Computed values

Si–O bond cleavage in SiF3-OSiH3 (a cluster model of SiO2) by OH⁻ in aqueous solution, with 6 extra explicit water molecules and 1 M etchant, via an associative route by ωB97M-V/C-PCM//B3LYP-D4 (remark: this method missed its lab check) → Gibbs free energy of the fifth transition state (Si–O bond cleavage) relative to the separated reactants at 25 °C -35.6 kJ/mol, relative free energy of the product complex (PC) at 25 °C, with the sum of the isolated reactants set to zero -64.7 kJ/mol
RuAl intermetallic (Pm-3m), random distribution of Zr on the Al sublattice, 24% of Al sites, equivalent to 11.8 per 100 total lattice sites by LDA on PBEsol geometries → DOS at EF 0.78 states/(eV atom)
amorphous multicomponent oxide with In, Ga and Zn cations in a mole ratio of 2:3:1, Ga atom (bonded to 4 O; 3.48 Å from the defect) at an O vacancy (charge 0; the missing O was bonded to 1 In and 2 Ga; nearest metals Ga at 1.6 Å, Ga at 1.6 Å, In at 2.3 Å, Ga at 3.5 Å and Ga at 3.8 Å) by LAK on r2SCAN geometries (remark: such values missed their lab check; a learned potential made the glass) → gallium-71 quadrupolar coupling C_Q 9.5 MHz
the gas-phase ligand exchange HfCl4 + GeH4 → HfHCl3 + GeH3Cl by PW6B95-D3(BJ)//ωB97X-D3(BJ) (remark: not checked against measurements) → reaction enthalpy ΔHr (298 K) 133.2 kJ/mol
gas-phase reaction MoH2Cp2 + Si(OCH3)(OSiH3)3 → MoH(CH3O)Cp2 + SiH(OSiH3)3, second reactant: a molecular model of a methoxy group; surface modeled: silica by ωB97X-D3(BJ) → new Mo–O bond length in the first product 2.03 angstrom, BO_Mayer(Mo–O) of the new bond in product 1 0.76, q_Hirshfeld(Mo) in product 1 0.49 e, interatomic distance R(Si-H) of the newly created bond in the second product 1.47 angstrom, BO_Mayer(Si–H) of the new bond in product 2 0.97, Hirshfeld charge q(Si) at the reaction site of product 2 0.56 e
bare Ta(110), ordered monolayer of the thiol C18H38S (R-SH → RS* + ½ H2, R = octadecyl), 4.35 molecules per nm², 1 per cell by rev-vdW-DF2 (remark: this kind of calculation missed its lab check; such changes were mostly too negative) → work function shift relative to the uncoated surface -2.43 eV
amorphous In-Ga-Zn oxide (In:Ga:Zn = 5:1:3), O atom (bonded to 1 In and 2 Ga; 2.89 Å from the defect) at an O vacancy holding one H (charge -1; as H on metal; the missing O was bonded to 2 In, 1 Ga and 1 Zn; nearest metals Ga at 1.8 Å, In at 2.1 Å, In at 2.2 Å, Zn at 2.2 Å and In at 3.5 Å) by DFT-r2SCAN (remark: not checked against measurements; a learned potential made the glass; it may ionize in a larger cell; metals trap two of the electrons, and in HSE06 such forms are almost never as stable as charge +1; without the cell's charged background, about 0.2 eV higher per unit of positive charge; with the core hole its sign may differ) → ΔEB(O 1s, initial state) with respect to the pristine-film O average 0.44 eV, initial-state O 1s core-level binding energy shift relative to the same atom in the defect-free structure -0.09 eV
amorphous In-Zn oxide (In:Zn = 1:5), Zn atom (neighbours O at 1.94, 1.95, 1.99 and 2.04 Å; nearest metal Zn at 2.76 Å; 2.49 Å from the defect) at interstitial H (charge +1; as a hydroxyl; nearest metals Zn at 2.2 Å, Zn at 2.4 Å, Zn at 2.5 Å, Zn at 2.6 Å and Zn at 3.0 Å) by HSE06 on r2SCAN geometries (remark: such values missed their lab check; a learned potential made the glass; includes a lasting rearrangement of the glass) → ⁶⁷Zn NQCC (C_Q) 21.8 MHz, electric-field-gradient (EFG) asymmetry η 0.65
4H-SiC (P63mc), point defect Rh_{Si}, 4H polytype, charge -1, spin 1, on the hexagonal site of Si, about Cs symmetry, nucleus: C with 4 Si at 1.87 to 1.89 Å, 4.77 Å from the atom with the most spin, mean of 2 alike by DFT-HSE06 (remark: the ground state is unsure) → ¹³C hyperfine A-tensor eigenvalue closest to zero 7.69 MHz, A(¹³C) principal value (second largest in magnitude) 7.70 MHz, ¹³C hyperfine principal value Azz (largest in magnitude) 10.0 MHz, part of the ¹³C hyperfine constant a_iso due to core-electron spin polarization -0.57 MHz
N2H4 adsorbed on Mo(321) with a precoverage of 2.7 CH2CHCH2 nm⁻², periodic surface cell of 1.11 square nanometres by rev-vdW-DF2 (remark: the layer rearranges into a higher form than its reference, and a lower one may exist) → net charge of the adsorbed species by Bader analysis 0.00 e, change in surface work function after adsorption -0.76 eV, largest harmonic frequency of the adsorbed species 3378 cm⁻¹
amorphous gallium zinc oxide with an atomic Ga:Zn ratio of 5:1, Ga atom (bonded to 5 O; to 4 O without the defect; 2.39 Å from the defect) at interstitial H (charge +1; as a hydroxyl; nearest metals Ga at 2.4 Å, Ga at 2.4 Å, Ga at 2.6 Å, Zn at 2.7 Å and Zn at 3.1 Å) by DFT-r2SCAN (remark: such values missed their lab check; a learned potential made the glass) → gallium-71 quadrupolar coupling C_Q 21.9 MHz, electric-field-gradient (EFG) asymmetry η 0.87
amorphous gallium zinc oxide with an atomic Ga:Zn ratio of 1:5, O atom (bonded to 1 Ga and 2 Zn; 3.02 Å from the defect) at an O vacancy (charge +2; the missing O was bonded to 1 Ga and 3 Zn; nearest metals Zn at 1.8 Å, Zn at 2.1 Å, Zn at 2.3 Å, Ga at 2.5 Å and Zn at 3.2 Å) by DFT-r2SCAN (remark: such values missed their lab check; a learned potential made the glass) → ¹⁷O quadrupolar coupling constant C_Q 4.66 MHz, electric-field-gradient (EFG) asymmetry η 0.68
wurtzite AlN (P63mc), interstitial Pt, neutral, 1e20 defects/cm³, averaged over directions by r2SCAN + T-matrix and Boltzmann transport (remark: this method missed its lab check) → lattice thermal conductivity at 300 K with defect scattering from force-constant changes only (defect mass neglected) 143 W m⁻¹ K⁻¹
nickel silicide NiSi2 (Fm-3m), lanthanum diffusion by exchange with a vacancy, Si sublattice, paired with V_Si, rich limits at the elemental references or the onset of spontaneous vacancy formation, other compounds not considered by PBEsol on r2SCAN geometries (remark: the same calculation in r2SCAN missed its lab check; an upper bound; diffusion in real samples may be far faster) → activation energy for diffusion including vacancy formation in the nickel-rich limit -1.02 eV, activation energy for diffusion including vacancy formation in the silicon-rich limit -0.34 eV
α-quartz SiO2 (P3221), C on Si's site next to F on O's site, net spin 0 μB at charge +1 and 1 μB at charge 0, in a metastable form at charge 0 by HISS (remark: other motions may carry the capture; such barriers missed their lab check, and real ones can be far lower) → Marcus barrier for conduction-band electron capture by the +1 charge state 0.06 eV
protolytic elimination of HF from TaF5 + CH3CH2OH to form Ta(CH3CH2O)F4 in the gas phase by r2SCAN-D4//ωB97X-D3(BJ) (remark: the same calculation in ωB97M-V missed its lab check on activation energies; the saddle lies below the separated products) → singlet TS enthalpy relative to isolated reactants (T = 298 K) -21.0 kJ/mol
Co(acac)3 adsorbed on Si-terminated CoSi2(111) precovered with 6.1 Co per nm², 1.49 nm² cell, acac: acetylacetonate by RPBE//rev-vdW-DF2 (remark: the same calculation in rev-vdW-DF2 missed its lab check on clean surfaces) → adsorption energy ΔE_ads (exothermic negative) 0.98 eV, ΔΔE_ads vs. clean surface (positive = weaker binding) -0.56 eV
pristine (111) facet of Rh, ordered monolayer of the amine C18H39N (R-NH2 → RNH2*, R = octadecyl), 5.36 molecules/nm², 1 per cell by BEEF-vdW on rev-vdW-DF2 geometries (remark: this kind of calculation missed its lab check; such changes were mostly too negative) → work function shift relative to the uncoated surface -3.30 eV
LiNbO3-type LiTaO3, point defect Bi_{Ta} by DFT-r2SCAN → shortest Bi–O bond length, q = 0 2.05 angstrom, distance of the Bi atom from the lattice site, charge 0 0.03 angstrom, shortest Bi–O bond length, q = -2 2.21 angstrom, distance of the Bi atom from the lattice site, charge -2 0.11 angstrom
monoclinic Ga2O3, Fe_{Ga}-C_{O} associate, lowest-energy configuration for each charge state by DFT-r2SCAN (remark: not checked against measurements) → relaxation volume at charge -1, Fermi level at the top of the valence band 7.1 Å³, Ω_rel for q = -1 with EF at the conduction-band minimum -0.2 Å³
CH3 adlayer on the Al/Cu-terminated (001) surface of η2-CuAl (axis setting b < c < a), periodic surface cell of 1.23 square nanometres by rev-vdW-DF2 (remark: not checked against measurements; the surface itself rearranges) → ΔE_ads per adsorbate (mean, 9.7 nm^-2, negative = exothermic) -1.88 eV
amorphous indium gallium oxide with an atomic In:Ga ratio of 1:5, O atom (bonded to 3 Ga at 1.82 to 1.89 Å) (the lower in coupling of 2 such), sample 8, generated by quenching, no defect introduced by r2SCAN with semicore states (remark: such values missed their lab check; a learned potential made the glass) → ¹⁷O quadrupolar coupling constant C_Q 4.90 MHz
organosilicate glass (SiCOH) with one methyl group to three Si by r2SCAN on r2SCAN+rVV10 cells (remark: the glass is a bond-switching model) → static dielectric constant 3.27, electronic dielectric constant 2.07
zinc-blende GaP (F-43m), Zn_{Ga}-N_{P} associate, charge -1, atom: Ga with 1 N at 2.01 Å and 3 P at 2.40 to 2.41 Å, 2.0 Å from the defect by r2SCAN ΔSCF (remark: such values missed their lab check, which had only other elements; one k-point can split like atoms by about 0.3 eV) → Ga 2p core-electron binding energy shift (ΔCEBE) relative to the pristine lattice -0.12 eV, Ga 2p initial-state CLS vs. defect-free bulk -0.27 eV, final-state contribution to the Ga 2p core-level shift relative to the perfect crystal 0.15 eV